Simulation summary

compound & symmetry & system & theory & remark & result \\
\hline
monoclinic gallium sesquioxide & - & Ga-S pair (Ga$_{i}$–S$_{O}$), charge +1, on the Ga site with 6 O at 1.94 to 2.08 Å and the O site with 3 Ga at 1.84 to 1.94 Å, atom: Ga with 3 O at 1.95 to 2.01 Å, 1 Ga at 2.23 Å and 1 S at 2.31 Å, part of the defect & PBEsol ΔSCF on r2SCAN geometries & such values missed their lab check, which had only other elements & Ga 2p core-level shift with respect to the site-averaged pristine bulk value -0.45 eV \\
TaAl3 & I4/mmm & D022 structure, in shear on (010) along [100], other stresses relaxed & DFT (r2SCAN) & - & minimum phonon frequency over q-points commensurate with a small supercell at a shear strain of 21% (excluding acoustic modes at Γ, imaginary given as negative) 2.40 THz \\
Zr$_{2}$Al$_{2}$O$_{7}$ in the amorphous state & - & reaction Zr-O + HF → Zr-F + H-O of one molecule with one Zr-O bond, at one 2.12 Å bond picked for a low transition state, with the attacked Zr bonded to 6 O, and the leaving O to 2 Al and 1 Zr at angles of 108° and 130° to the bond & rev-vdW-DF2 on r2SCAN+rVV10 geometries & the same calculation in r2SCAN+rVV10 missed its lab check on reaction energies; a learned potential made the glass; other bonds change too; the search is unsure in glasses with a metal; the molecule falls apart with no barrier; the attacked bond doesn't fully break & reaction energy ΔE referenced to the isolated molecule and the bare glass, negative if favorable -0.81 eV \\
MoOCl4 adsorbed on Mo(110) precovered with 23.2 B per nm² & - & 1.12 nm² cell & r2SCAN+rVV10//rev-vdW-DF2 & the same calculation in rev-vdW-DF2 missed its lab check on clean surfaces; an adsorbed state may be short-lived & adsorption energy E$_{ads}$ (negative = bound) -2.38 eV \\
quartz (silicon(IV) oxide) & P3$_{2}$21 & S-As pair (S$_{O}$–As$_{Si}$), charge -1 & DFT (r2SCAN) & such values missed their lab check & initial-state O 1s core-level binding energy shift relative to pristine bulk for an atom 2.2 Å from the defect center (3rd highest value among 3 inequivalent site types at that distance) -2.47 eV; initial-state O 1s core-level binding energy shift relative to the pristine crystal for an atom 2.2 Å from the defect center (2nd highest value among 3 inequivalent site types at that distance) -2.29 eV; oxygen 1s initial-state core-level shift (CLS) in binding energy with respect to the pristine crystal, for the one atom with the highest value among 3 inequivalent types 2.2 Å from the center of the defect -1.37 eV; O 1s binding energy shift relative to defect-free bulk in the initial-state approximation (single atom 3.4 Å from the defect centre) -0.93 eV; O 1s binding energy shift relative to defect-free bulk in the initial-state approximation (single atom 3.5 Å from the defect centre) -0.96 eV; O 1s binding energy shift relative to defect-free bulk in the initial-state approximation (single atom 3.6 Å from the defect centre) -0.80 eV \\
Rh$_{2}$Si & Pnma & 0.2 at.% excess Rh & RPBE + transition-state theory with r2SCAN vibrations & the same calculation in r2SCAN missed its lab check on diffusion in compounds; a lower path may exist & E$_{a}$ of the formula-unit net-transport diffusivity (not tracer) at 300 °C, ∥ b 2.80 eV; log10[D$_{f}$.u. (cm² s⁻¹)] for net mass transport, not tracer diffusion, at 100 °C, ∥ b -40.4; log10[D$_{f}$.u. (cm² s⁻¹)] for net mass transport, not tracer diffusion, at 300 °C, ∥ b -27.7; log10[D$_{f}$.u. (cm² s⁻¹)] for net mass transport, not tracer diffusion, at 400 °C, ∥ b -23.9 \\
c-Ge (Fd-3m) at a substitutional C doping level of 6.8×10²⁰ cm⁻³ (atomic fraction 1.56%) & - & periodic array of neutral dopants, at the undoped r2SCAN lattice, no spin-orbit coupling, conduction band edge taken at L & TASK on r2SCAN geometries & the same calculation in HSE06 missed its lab check; other states lie between the host-like edges; the band edge that is followed isn't the host's outermost in this method & theoretical Δ(E$_{C}$ − E$_{V}$) on doping for the host-like band edges -0.085 eV \\
gas-phase ion-pair formation e⁻ + PGMEA → CH3OCH2C(CH3)OC(O)CH3⁺ + H⁻ + e⁻ & - & parent molecule: 1-methoxy-2-propyl acetate & PBE0-D3(BJ)//ωB97X-D3(BJ) & not checked against measurements & thermodynamic threshold (T = 0 K) 9.66 eV \\
Al-O bond breaking by aqueous H$_{2}$O$_{2}$ in the Al(OH)$_{2}$(H$_{2}$O)-OSi(OH)$_{3}$ cluster model of Al silicate without splitting the etchant's O-O bond & - & 3 further explicit waters, etchant at 1 mol/L, a path on which the metal first binds the new group & PBE0-D3(BJ)/SMD//B3LYP-D4 & this method missed its lab check; the metal has fewer neighbors than in many solids, so may react far more easily than its film; the metal may hold too few waters; ωB97M-V's barriers on metals are below measured ones; forms with a further bridge, which can be much lower, were left out & Gibbs energy of activation at 25 °C taken as the largest increase from the reactants or any preceding minimum 65.8 kJ mol⁻¹; log10(k$_{Eyring}$/s⁻¹) per bond at 25 °C with 1 mol/L etchant 1.3 \\
first transition state in the aqueous oxidation of the Si-Si bond of SiH2(OH)-SiH(SiH3)2 (a cluster model of silicon) by peracetic acid & - & 3 further explicit waters, etchant at 1 mol/L, multistep oxidation; at this point: Si-O forms and H transfer & ωB97M-V/SMD//B3LYP-D4 & - & Wiberg bond index of the Si–Si bond to the leaving group 0.93; IAO net charge q(Si) of the central atom 0.90 e; leaving-silicon IAO charge -0.04 e; Wiberg bond index of the forming Si–O bond 0.21 \\
CNH$_{2}$* on Si-terminated IrSi(011) (setting with b < a < c) & - & - & r2SCAN+rVV10//rev-vdW-DF2 & the same calculation in rev-vdW-DF2 missed its lab check & formation energy (gas-phase references: CH$_{4}$, NH$_{3}$, H$_{2}$) 1.60 eV \\
a single Ru adatom on Co(0001) with Al in a quarter of its top layer & - & - & transition-state theory on r2SCAN+rVV10 with RPBE's prefactor & not checked against measurements; the added element's arrangement is assumed & k$_{hop}$ per path along the easiest direction (T = 25 °C) 0.18 s⁻¹; k$_{hop}$ per path along the easiest direction (T = 100 °C) 74 s⁻¹; k$_{hop}$ per path along the easiest direction (T = 250 °C) 70000 s⁻¹; k$_{hop}$ per path along the easiest direction (T = 400 °C) 3.1e+06 s⁻¹ \\
the reaction TiBr4* → TiBr3* + Br* on Al-terminated γ-TiAl(110) & - & - & RPBE//rev-vdW-DF2 & this method puts whole depositions too far uphill; may include the slab's own magnetism & ΔE of reaction with adsorbates at infinite separation 0.10 eV \\
phosphorus at the Σ3 (111) coherent twin boundary with a [1$\bar{1}$0] tilt axis in fcc iridium & - & 1.3 solute atoms per nm² & DFT-PBEsol & the same calculation in r2SCAN missed its lab check & lowest segregation energy E$_{seg}$,min with respect to the most stable solute site in bulk Ir (negative if bound) -0.20 eV \\
the reaction CH3C(CH2)(CH3)N* → CH3C(CH2)CH3* + N* on Si-terminated Mo5Si3(110) & - & - & harmonic transition-state theory on RPBE//rev-vdW-DF2 & - & base-10 logarithm of the forward reaction rate constant in s⁻¹ at 200 °C 6.2; base-10 logarithm of the forward reaction rate constant in s⁻¹ at 300 °C 7.6; base-10 logarithm of the forward reaction rate constant in s⁻¹ at 400 °C 8.6; log10 k$_{b}$ (s⁻¹ per site, unit coverages) at 300 °C 2.2 \\
the transition state of the gas-phase abstraction Co(acac)2 + H → Co(CH3C(O)CHC(CH2)O)(acac) + H2 & - & quintet path; acac: acetylacetonate & ωB97X-D3(BJ) & - & r(C–H) for the bond being broken 1.32 angstrom; C–H Mayer BO (bond being broken) 0.51; forming H-H bond distance 0.97 angstrom; H-H Mayer bond order (forming bond) 0.48 \\
gas-phase reaction TaEtCl4 → TaCl4 + Et & - & - & CCSD(T)//PBE0-D3(BJ) & - & bond dissociation enthalpy, ΔH_298 216.4 kJ mol⁻¹ \\
t-phase Hf$_{0.5}$Zr$_{0.5}$O$_{2}$ (space group P42/nmc) with 12.5 cation% Gd and 12.5 cation% Ta & - & stress-free, one quasi-random Hf12Zr12Gd4Ta4O64 cell & hybrid DFT (HSE06) & not checked against measurements; the tetragonal cell is distorted, and is tetragonal only on average; 4f levels left out & theoretical energy band gap (counting any defect levels) 5.48 eV \\
wurtzite zinc monoxide & P6$_{3}$mc & H-Cu pair (H$_{i}$–Cu$_{Zn}$), charge +1, Cs symmetry, local vibrational mode: the highest of 4, mainly a stretch of O-H & DFT (r2SCAN) & - & fractional contribution of the defect's hydrogen atom to the kinetic energy of the mode 0.94; normalized kinetic energy distribution (KED) weight in the mode for a neighboring O atom 0.97 Å away from the defect's H 0.06; tilt of the defect H atom's oscillation direction away from the c-axis 68 deg \\
cobalt at the Σ3 (111) coherent twin boundary with a [1$\bar{1}$0] tilt axis in fcc copper & - & substituting for Cu, 1.51 solute atoms per nm² & LDA + Landauer transport & the same calculation in r2SCAN missed its lab check on pure metals' clean boundaries; the solute hardly binds there; the solute's site lies off the boundary plane; the functionals differ widely on the added resistance; what a magnetic solute adds depends strongly on the functional; may not be converged & segregation-induced change in GB specific resistance 0.123 fΩ m²; RA product 0.148 fΩ m²; average electron reflection coefficient 14.2 %; G/A (Landauer) 0.9580 ×10¹⁵ S/m² \\
Chevrel-phase YMo$_{6}$S$_{8}$ & - & r2SCAN structure & LAK & - & ballistic conductance per unit area across the (0001) plane 0.247 ×10¹⁵ S/m²; ballistic conductance per unit area across the (10$\bar{1}$0) plane 0.0933 ×10¹⁵ S/m²; ballistic conductance per unit area across the (11$\bar{2}$0) plane 0.0931 ×10¹⁵ S/m²; ballistic conductance per unit area across the (10$\bar{1}$1) plane 0.162 ×10¹⁵ S/m² \\
clean Si(001)-2×1 & - & reaction AsH3(g) → AsH2* + H* (dissociative adsorption; AsH2 goes to the Si atom and H to the Sb atom) at the two atoms of one dimer (bare Si and bare Sb), 2.36 nm² cell & r2SCAN+rVV10 & not checked against measurements & product energy referenced to the separated reactants -0.75 eV; reaction energy relative to the separated reactants, product at the best site found -0.99 eV \\
V_O+H complex in a-GaZnO with Ga:Zn = 1:5 & - & mean over 3 sites with 2 Ga + 1 Zn around the site & hybrid DFT (HSE06) & a learned potential made the glass; not checked against measurements & lowest activation energy for one-step transfer of H from metal to oxygen forming OH, charge +1 1.36 eV; ΔE‡ of the lowest-barrier H hop among metals, defect charge +1 1.59 eV \\
isolated neutral Si–Mo atom pair & - & lowest electronic state found, classical scattering by the repulsive part of the potential, by centre-of-mass energy & scalar-relativistic MP2 & not checked against measurements; less sure, as one determinant describes the pair poorly & momentum-transfer cross section at 100 eV 3.74 Å²; momentum-transfer cross section at 300 eV 2.25 Å²; momentum-transfer cross section at 1000 eV 1.10 Å²; momentum-transfer cross section at 3000 eV 0.525 Å² \\
gas-phase reaction GeMe4 → GeMe3 + Me & - & - & PBE0-D3(BJ) & - & initial-state Ge-C bond length for the ligand that is lost 1.952 angstrom; total Wiberg-Mayer bond index to the leaving ligand 0.91; inverse compliance constant of the breaking bond 257 N/m; q$_{Bader}$(LG), reactant (LG = leaving group) -0.40 e; electronic dissociation energy to unrelaxed fragments 378 kJ mol⁻¹ \\
the reaction NH2N* → NH2* + N* on Ni(111) & - & - & optB88-vdW//rev-vdW-DF2 & the same calculation in rev-vdW-DF2 missed its lab check & barrier height from the adsorbed reactant to the transition state 0.82 eV \\
gas-phase fragmentation of the RhOF$_{2}$⁻ anion to O⁻ and neutral RhF$_{2}$ & - & - & ωB97M-V//ωB97X-D3(BJ) & not checked against measurements; unsure, as CCSD(T) disagrees & dissociation energy D_0 4.59 eV \\
gaseous Zr(MeCp)2 & - & name: bis(methylcyclopentadienyl)zirconium & binary-encounter-Bethe (BEB) theory on Hartree-Fock orbitals with an ωB97M-V threshold & not checked against measurements; Hartree-Fock's electronic state may differ from DFT's & maximum total EI cross section 32.9 Å²; electron energy E$_{max}$ at peak ionization cross section 70 eV \\
dissociation of adsorbed SiClF$_{3}$ into SiClF$_{2}$* and F* on Si-terminated TaSi$_{2}$(10$\bar{1}$2) & - & - & optB88-vdW//rev-vdW-DF2 & not checked against measurements & ΔE of reaction with adsorbates at infinite separation -0.30 eV \\
Pca2_1 ZrO$_{2}$ (101) slab in vacuum (6 cation layers) & - & polar axis c, 1×2 cell, with 1 × (O²⁻ added on the positive face and O²⁻ taken off on the negative face) per 74 Å² cell & r2SCAN+rVV10 & not checked against measurements; the k-mesh can miss a band edge & ionisation energy of the positively polarised face 6.45 eV; IP (P⁻ surface) 6.16 eV; electron affinity (positive polarization face) 2.71 eV; EA of the negatively polarized surface 2.42 eV; theoretical energy band gap (counting any surface states) 3.74 eV \\
zinc blende cadmium monosulfide & - & H interstitial & r2SCAN with HSE06 band edges & a charge may not be stable & E(+/-) - E$_{VBM}$ 2.04 eV; E$_{CBM}$ - E(+/-) 0.06 eV \\
bare, unpassivated (0001) surface of the α polymorph of Al$_{2}$O$_{3}$ & - & surface O atom (bonded to H and 3 Al; 0.1 Å below the adsorbate-free surface's top heavy atom) beside reacted H2S (split into SH (on Al) and H (on O)), coverage 0.73 per nm² & HSE06 ΔSCF on r2SCAN+rVV10 geometries & its lab check passed, but had no case like this; other products may be lower & O 1s binding energy (referenced to the vacuum level of the adsorbate-free surface, calibrated to one measured line) 537.75 eV; binding energy offset of the oxygen 1s photoemission peak from the substrate's own peak 2.51 eV \\